Calculated properties

Formula & Symmetry & Case & Functional & Remark & Result \\
\hline
dehydroxylated pyrophyllite (Al2Si4O11) & P-1 & self-trapped electron & r2SCAN+rVV10 & no self-trapped carrier was found & trapping energy 0.00 eV \\
anatase titanium dioxide & - & nearest-neighbor N$_{\mathrm{O}}$–H$_{\mathrm{i}}$ pair & HSE06 & the host may rearrange around N_O–H_i(+8); N_O–H_i(+8) may not be converged & total spin moment for q = +8 0 Bohr magnetons \\
trigonal AgScS$_2$ (10$\bar{1}$1) surface & P$\bar{3}$m1, trigonal & terminated by half a layer of Ag, with S beneath, from the bulk band edges & HSE06 & - & electron affinity χ 4.11 eV \\
monoclinic Ca$_4$Ta$_2$O$_9$ & P2$_1$/c, monoclinic & N$_{\mathrm{O}}$ defect, site 4e at 0.48 0.21 0.22 & HSE06 & further charges may be stable & transition level ε(3+/2+) measured from the VBM 1.43 eV; transition level ε(3+/2+) measured down from the CBM 4.15 eV; transition level ε(2+/+) measured from the VBM 2.09 eV; transition level ε(2+/+) measured down from the CBM 3.49 eV; transition level ε(+/−) measured from the VBM 2.30 eV; transition level ε(+/−) measured down from the CBM 3.28 eV \\
K2ZrSi3O9 & P63/m & K vacancy, in the growth that favours it most & r2SCAN with HSE06 band edges & further charges may be stable & E$_{form}$ (E$_F$ at midgap) 0.12 eV \\
Bi1.5Fe0.5S3 & P1 & random alloy & HSE06 & The cell didn't keep the structure that is given, since its atoms moved up to 1.2 Å from their sites, so its values are those of a distorted form & calculated band gap E$_g$ 1.50 eV \\
orthorhombic La$_8$Nb$_7$O$_{22}$ (110) surface & Ccc2, orthorhombic & O-terminated, with NbO beneath & r²SCAN & - & vacuum work function 2.04 eV \\
triclinic IrP$_3$O$_9$ & P$\bar{1}$, triclinic & V$_{\mathrm{O}}$ defect, site 2i at 0.33 0.88 0.07 & HSE06 & further charges may be stable & acceptor ionization energy (0/−) 3.17 eV; transition level ε(0/−) measured down from the CBM 1.06 eV \\